First-principles data

Bi3SbP4S4 (P1) / r2SCAN+rVV10 (remark: doubtful: the reference from which the result counts may be unsound) / energy of mixing from SbPS and BiPS in the P1 structure -9.482 meV/atom
BiSbP2S2 (P1) / N12-SX (remark: doubtful: it includes the strain energy of another functional's geometry) / energy of mixing from SbPS and BiPS in the P1 structure -14.74 meV/atom